Calculated properties

germanium (100) surface, initially bare with p(2×2) buckled dimers, after adsorption of 4.7 × 10¹⁴ HBr molecules/cm², removal of one surface atom as GeHBr(g), 1.28 nm² cell | HSE06//r2SCAN+rVV10 (remark: not checked against measurements; a rebuilt layer, which a real surface needn't reach; an upper bound) | ΔE_removal at the most favorable site found, with any ligands drawn from the surface 2.78 eV
the transition state of the gas-phase reaction Hf(CH3O)(MeCp)2(CH3) + SiH3OH → Hf(OSiH3)(CH3O)(MeCp)2 + CH4, singlet path; second reactant: a molecular model of a lone silanol, in its smallest model; surface modeled: silica | ωB97X-D3(BJ) | magnitude of the imaginary wavenumber 1035 cm-1 | bond length d_Hf–H of the additional bond between the two reacting species 2.17 angstrom | Hf-H Mayer bond order (extra bond between the reactants) 0.19 | bond length d_O–Si of the additional bond between the two reacting species 2.14 angstrom | O-Si Mayer bond order (extra bond between the reactants) 0.33 | sum of Hirshfeld charges on the atoms of the first reactant 0.22 e
InRhCa (Pnma), r2SCAN structure, axes b < a < c | r2SCAN with spin–orbit coupling + Boltzmann transport with a constant mean free path (remark: the same calculation in r2SCAN missed its lab check) | nH(295 K) from the magnitude of the mean Hall coefficient 2.05 ×10²² cm⁻³ | μH/λ at 295 K (mean free path λ in nm) 1.96 cm²/Vs
o-HfO2 (Pca21), Ru dopant on a Hf site | DFT-r2SCAN (remark: the spin is unsure) | on-site magnetic moment of Ru in the -1 charge state, integrated over the PAW sphere 0.87 Bohr magnetons
amorphous InGaZnO4 generated with a cooling rate of 3 K/ps, O atom (bonded to 1 In, 1 Ga and 1 Zn at 1.89 to 2.07 Å), defect-free, quenched sample 5 | LAK on r2SCAN geometries (remark: such values missed their lab check; a learned potential made the glass) | nuclear quadrupole coupling constant C_Q of ¹⁷O 4.33 MHz
AlWB MAB phase, r2SCAN structure, axes c < a < b | r2SCAN + Boltzmann transport with a constant mean free path (remark: this method missed its lab check; a component's sign depends on the scattering that is assumed; so anisotropic that a polycrystal's value can lie far from the mean) | ordinary low-field Hall coefficient RH for B ∥ a at 295 K (negative for electrons) -12.3 ×10⁻¹⁰ m³/C | normal Hall coefficient at 295 K (low field along b, negative for n-type conduction) -5.94 ×10⁻¹⁰ m³/C | low-field ordinary RH (295 K, H ∥ c) -8.60 ×10⁻¹⁰ m³/C | low-field ordinary Hall constant at 295 K, averaged over field directions (positive if hole-like) -8.95 ×10⁻¹⁰ m³/C
an isolated pair of neutral Mg and Ba atoms, lowest electronic state found, relative to the separate atoms | scalar-relativistic Hartree-Fock (remark: not checked against measurements) | interaction energy ΔE_int at 1.8 Å 11.40 eV | interaction energy ΔE_int at 2 Å 6.835 eV | interaction energy ΔE_int at 2.2 Å 4.365 eV | interaction energy ΔE_int at 2.4 Å 2.935 eV | interaction energy ΔE_int at 2.6 Å 2.002 eV | interaction energy ΔE_int at 2.8 Å 1.270 eV
HCl adsorbed on Si-terminated tetragonal MoSi2(112) precovered with 8.1 Cl per nm², 1.24 nm² cell | rev-vdW-DF2 (remark: the surface itself rearranges; the layer rearranges into a lower form than its reference; may include a further rebuilding of the surface) | intramolecular Cl–H bond length of the adsorbed species 1.30 angstrom
bixbyite In2O3 (Ia-3), P dopant on an In site, on the 24d site with 6 O neighbours at a mean 2.19 Å | r2SCAN with HSE06 band edges (remark: a further charge may be stable) | highest stable charge state 2 e | q_min (lowest stable charge state) 0.00 e
TiAl3 (I4/mmm), Li migration by the vacancy mechanism, on Al's site, paired with a vacancy of Al | optB86b-vdW on r2SCAN geometries (remark: not checked against measurements; an upper bound; activation energies built on it missed their lab check) | migration barrier within the (001) plane 1.17 eV | upper-bound activation energy for migration in three dimensions 1.49 eV | maximum saddle-point energy of the dopant-moving jumps, with the lowest dopant–vacancy pair as zero 0.88 eV
amorphous Ga2O3, Ga atom (neighbours O at 1.84, 1.85, 1.87 and 1.89 Å; nearest metal Ga at 2.93 Å; 4.32 Å from the defect) at an O vacancy (charge +1; the missing O was bonded to 3 Ga; nearest metals Ga at 1.7 Å, Ga at 2.1 Å, Ga at 2.4 Å, Ga at 3.2 Å and Ga at 3.4 Å) | DFT-r2SCAN (remark: a learned potential made the glass; this form is never the stable one in HSE06) | integrated s spin density within the atom's PAW sphere 0.003 electrons | p contribution to the atom's net spin in its projector augmented-wave (PAW) sphere 0.002 electrons | d contribution to the atomic spin moment inside the PAW sphere 0.000 electrons
bare Si(100), with buckled dimers (p(2×2)) versus amorphous Si2N2O with 1.7 NH2, 3.4 OH and 3.4 NH per nm², initial uptake of AsH3 with no inhibitor, precursor at 10 Pa | transition-state theory on r2SCAN+rVV10 (no better than guessing on published processes) (remark: this method missed its lab check on sticking probabilities; first steps on ideal surfaces, not a film's selectivity; one patch of a glass that a learned potential made; the slab has a lower form; this approach missed its lab check on selectivity) | number of orders of magnitude by which the uptake rate on bare Si exceeds that on Si2N2O at 400 °C 16.2
corundum (Al2O3), Si in an interstitial position, with the pure elements as reservoirs | r2SCAN with HSE06 band edges (remark: a lower state may be missing; an unsure finite-size correction; not checked against measurements) | defect formation enthalpy with the Fermi energy at midgap 6.37 eV | ground-state defect charge for EF − EV = Eg/2 3 e
the reaction CH3CCC(CH3)O* → CH3CCCCH3* + O* on Al/Rh-terminated RhAl(110) | harmonic transition-state theory on optB88-vdW//rev-vdW-DF2 (remark: the same calculation in rev-vdW-DF2 missed its lab check on barriers) | lg(k_fwd/s⁻¹) at 200 °C 2.5 | lg(k_fwd/s⁻¹) at 300 °C 4.3 | lg(k_fwd/s⁻¹) at 400 °C 5.5 | log₁₀(k_−1/s⁻¹), reverse step, per site with θ = 1 for each reacting adsorbate, T = 300 °C 4.6 | log10 of the reactive sticking probability at 300 °C 0.0
gas-phase ligand exchange Ru(C2H5)Cp(CO)2 + AlH3 → RuH(C2H5)(CO)2 + AlH2Cp | r2SCAN-D4//ωB97X-D3(BJ) (ωB97X-V for some structures) (remark: not checked against measurements) | molar reaction enthalpy ΔrH at T = 298 K 88.0 kJ/mol
gas-phase reaction MgCp2(PH3) → MgCp2 + PH3 | r2SCAN-D4//PBE0-D3(BJ) (remark: not checked against measurements; a ligand is only loosely held) | enthalpy of bond dissociation at 298 K 6.1 kJ/mol
the gas-phase reaction AlH3(OMe2) → AlH3 + Me2O | r2SCAN-D4//PBE0-D3(BJ) (remark: this method missed its lab check) | enthalpy of bond dissociation at 298 K 100.1 kJ/mol
gas-phase ion-pair formation e⁻ + SiMeI → SiMe⁺ + I⁻ + e⁻ | B2GP-PLYP-D3(BJ)//ωB97X-D3(BJ) (remark: not checked against measurements) | 0 K thermochemical limit for the reaction 7.10 eV
gas-phase DEA channel TiCl3(OSiH3) + e⁻ → TiCl3⁻ + SiH3O | B2GP-PLYP-D3(BJ)//ωB97X-D3(BJ) (remark: not checked against measurements) | 0 K thermochemical limit for the reaction 2.98 eV
hydroxyl-terminated anatase-phase TiO2(001) carrying 4.7 singly coordinated OH groups per nm², after 1.6 OH groups per nm² were each replaced by one Br, 1.28 nm² cell | r2SCAN+rVV10 (remark: a rebuilt layer, which a real surface needn't reach) | HOMO level of the slab's upper half relative to vacuum -7.17 eV | LUMO energy of the top half of the slab with respect to the vacuum level -5.37 eV
carbon-doped oxide (SiCOH) with one CH3 per Si (amorphous Si22C22O33H66 model), reaction Si-CH3 + HF → Si-F + CH4 of one molecule with one Si-CH3 bond, at one 1.85 Å bond picked for a low product, with the attacked Si bonded to 3 O and 1 C, and the leaving C to 3 H and 1 Si at angles of 110°, 110° and 113° to the bond | r2SCAN on r2SCAN+rVV10 geometries (remark: not checked against measurements; the glass is a bond-switching model) | energy of the molecular precursor state relative to the gas-phase molecule plus the empty glass -0.22 eV
c-Si, N-vacancy complex, charge +1, C3v symmetry, local vibrational mode: the only one, 2-fold degenerate | DFT-r2SCAN | fractional contribution of the defect's nitrogen atom to the kinetic energy of the mode 0.79 | maximum kinetic energy distribution (KED) fraction among the 3 silicon atoms 1.84 Å from the defect's nitrogen 0.07 | kinetic energy fraction of the mode localized on the 2nd largest contributor of the 3 Si neighbors at 1.84 Å from the defect N 0.07 | squared amplitude of the normalised mass-weighted eigenvector on a Si atom 1.84 Å from the defect N, 3rd largest of 3 such values 0.07
the gas-phase dissociative electron attachment e⁻ + CuCl(thf) → Cu(thf) + Cl⁻, thf: tetrahydrofuran | ωB97M-V//ωB97X-D3(BJ) (remark: not checked against measurements) | 0 K thermochemical limit for the reaction 1.31 eV
GeSi3 (P-4m2), Na dopant on a Ge site, an ordered alloy | DFT-r2SCAN | r_min(Na–Si), charge state q = +1 2.68 angstrom | Na displacement from the ideal lattice site, charge state +1 0.78 angstrom | r_min(Na–Si), charge state q = 0 2.76 angstrom | Na displacement from the ideal lattice site, charge state 0 1.02 angstrom